DFT results

According to DFT (PBEsol), an isolated Au atom adsorbed at the B-type ledge of Cu(111) (triangular microfacet geometry) (remark: the same calculation in r2SCAN+rVV10 missed its lab check on metal adatoms) has an adsorption energy at the step foot, relative to the free atom (negative = bound) of -4.022 eV.

According to r²SCAN+rVV10, an Mo adatom at a close-packed step on Mo(110) with Ni at alternate step-edge sites (remark: this method missed its lab check on metal adatoms; the adatom is metastable, as it's lower once it enters or rearranges the surface; the slab's magnetism may be an artefact; the added element's arrangement is assumed) has an adsorption energy at the step foot, relative to the free atom (negative = bound) of -5.419 eV.

At the DFT (PBEsol) level, a single Ru adatom at a B step (with a triangular microfacet) of Ru(0001), with Si in every third edge site (remark: the same calculation in r2SCAN+rVV10 missed its lab check on metal adatoms; functionals disagree on its spin; the added element's arrangement is assumed) shows an adsorption energy at the step foot, relative to the free atom (negative = bound) of -6.759 eV.

At the RPBE level, one adsorbed Ir atom at an A-type step (square microfacet) of Ir(111) with an alternating Ir–Mn step edge (remark: the same calculation in r2SCAN+rVV10 missed its lab check on metal adatoms; the adatom is metastable, as it's lower once it enters or rearranges the surface; the added element's arrangement is assumed) shows an adsorption energy at the step foot, relative to the free atom (negative = bound) of -6.080 eV.